DFT-r2SCAN run on CaNb2O6 (C2/m) finished: ΔE_f = -3.2 eV per atom [measured: CaNb2O6 (Pbcn): formation enthalpy = -2675.2 kJ/mol (298 K)]
DFT-HSE06 run on LuNb2Al4 (I4/mmm) finished: ΔE_f = -0.5 eV per atom
r²SCAN+SOC run on Cu2ZnGaTe4 (Ama2) (remark: doubtful: it includes the strain energy of another functional's geometry) finished: ΔE_f = -0.3 eV per atom
DFT-r2SCAN run on YRh2Si2 (I4/mmm) finished: ΔE_f = -1.2 eV per atom
OFR2 run on ZrHf2SeS5 (Cm) (remark: doubtful: it includes the strain energy of another functional's geometry) finished: ΔE_f = -1.7 eV per atom
DFT-r2SCAN run on YbRuS3 (Pnma) (remark: doubtful) finished: ΔE_f = -1.2 eV per atom
DFT-HSE06 run on La2TiZnAs2O2 (P-4m2) finished: ΔE_f = -2.0 eV per atom
MACE-MPA-0 (machine-learned potential) run on NbCuAl (Imma) finished: ΔE_f = -0.3 eV per atom
DFT-r2SCAN run on ordered YP0.8Sb0.2 (R-3m) finished: ΔE_f = -1.8 eV per atom
DFT-r2SCAN run on CsTlCd2Sb2 (P-3m1) (remark: doubtful: it relaxed to a cell whose proportions differ from the given one's by over 8%) finished: ΔE_f = -0.3 eV per atom
rev-vdW-DF2 run on RuPtP (F-43m) (remark: doubtful: it includes the strain energy of another functional's geometry) finished: ΔE_f = -0.4 eV per atom
PET-OMat-S (machine-learned potential) run on Cd5ZnS2Te4 (Cm) finished: ΔE_f = -0.5 eV per atom